First-principles data

A15 Ta3Sb (211) surface, Ta termination above TaSb by r²SCAN -> vertical relaxation of surface tantalum (negative towards the centre of the slab) -0.27 Å
barium thulium copper oxide (Ba2TmCu3O6) in #123, (101) face, CuO termination above Ba by r²SCAN -> vertical relaxation of surface copper (negative towards the centre of the slab) 0.15 Å, vertical relaxation of surface oxygen (negative towards the centre of the slab) 0.14 Å
BaLaCuS3 in Pnma, (101) surface, ending in Ba over S, S and S by r²SCAN -> vertical relaxation of surface barium (negative towards the centre of the slab) -0.47 Å
CaBiS2F (001) surface in #129, S termination above Bi by r2SCAN+rVV10 -> vertical relaxation of surface sulfur (negative towards the centre of the slab) -0.07 Å
α-Sr3(PO4)2 (10-11) surface in #166, a half layer of Sr termination above Sr and O by r²SCAN -> vertical relaxation of surface strontium (negative towards the centre of the slab) -0.49 Å
TiGe2O6 (110) surface in #15, O termination above O and Ti by r²SCAN -> vertical relaxation of surface oxygen (negative towards the centre of the slab) 0.11 Å
α-quartz-type BAsO4 (10-12) surface, O termination above O and BAsO4 by r²SCAN -> vertical relaxation of surface oxygen (negative towards the centre of the slab) 0.22 Å
MnPdTeO6 in P-31c, (10-12) surface, ending in 2 O over 2 O and PdTe by r2SCAN+U -> vertical relaxation of surface oxygen (negative towards the centre of the slab) -0.01 Å
yttrium rhodium oxide (YRhO3) in #62, (001) face, 2 O termination above O by r²SCAN -> vertical relaxation of surface oxygen (negative towards the centre of the slab) -0.14 Å
YPd5Ga2 intermetallic in #139, (001) face, Ga termination above 2 Pd by r²SCAN -> vertical relaxation of surface gallium (negative towards the centre of the slab) -0.28 Å
NbS2Cl2 (110) surface in #12, Cl termination above S by r2SCAN+rVV10 -> vertical relaxation of surface chlorine (negative towards the centre of the slab) 0.45 Å
GeAsTe3 (10-1) surface in #11, Te termination above Te and Ge by r2SCAN+rVV10 -> vertical relaxation of surface tellurium (negative towards the centre of the slab) 0.03 Å
lanthanum iron germanide (LaFe2Ge2) in #139, (101) face, a half layer of La termination above Fe by r²SCAN -> vertical relaxation of surface lanthanum (negative towards the centre of the slab) -0.20 Å
Mg3Pd4In in I4/mmm, (114) surface, ending in Mg3Pd4In over Mg3Pd4In by r²SCAN -> vertical relaxation of surface palladium (negative towards the centre of the slab) -0.17 Å, vertical relaxation of surface magnesium (negative towards the centre of the slab) 0.07 Å, vertical relaxation of surface indium (negative towards the centre of the slab) 0.15 Å
rubidium sodium cobalt fluoride (Rb2NaCoF6) in #71, (110) face, a half layer of Rb termination above F by r2SCAN+U -> vertical relaxation of surface rubidium (negative towards the centre of the slab) -0.22 Å
rock-salt CaS in Fm-3m, (100) surface, ending in CaS over CaS by r²SCAN -> vertical relaxation of surface calcium (negative towards the centre of the slab) -0.07 Å, vertical relaxation of surface sulfur (negative towards the centre of the slab) 0.02 Å
magnesium palladium arsenide (MgPd5As) in #123, (112) face, 2 Pd termination above MgPdAs by r²SCAN -> vertical relaxation of surface palladium (negative towards the centre of the slab) -0.07 Å
PrCrB4 in Pbam, (100) surface, ending in B over B and PrCrB by r²SCAN -> vertical relaxation of surface boron (negative towards the centre of the slab) -0.41 Å
europium aluminum phosphide (Eu3Al2P4) in #15, (110) face, AlP termination above Eu by r²SCAN -> vertical relaxation of surface aluminum (negative towards the centre of the slab) -0.44 Å, vertical relaxation of surface phosphorus (negative towards the centre of the slab) 0.16 Å
CsNdO2 in P63/mmc, (11-20) surface, ending in CsNdO2 over CsNdO2 by r²SCAN -> vertical relaxation of surface cesium (negative towards the centre of the slab) 0.81 Å, vertical relaxation of surface oxygen (negative towards the centre of the slab) -0.18 Å, vertical relaxation of surface neodymium (negative towards the centre of the slab) -0.27 Å
Sr2AlGeP (001) surface in #11, Sr termination above Ge by r2SCAN+rVV10 -> vertical relaxation of surface strontium (negative towards the centre of the slab) -0.20 Å
Zn2GaPN4 (110) surface in #82, a half layer of ZnGa termination above N by r²SCAN -> vertical relaxation of surface zinc (negative towards the centre of the slab) -0.27 Å, vertical relaxation of surface gallium (negative towards the centre of the slab) -0.36 Å
calcium molybdenum oxide (Ca2MoO4) in #61, (010) face, O termination above Ca by r2SCAN+U -> vertical relaxation of surface oxygen (negative towards the centre of the slab) -0.20 Å
GeSiO4 in P3121, (01-11) surface, ending in half a plane of GeO2 over GeO2 and Si by r²SCAN -> vertical relaxation of surface germanium (negative towards the centre of the slab) -0.33 Å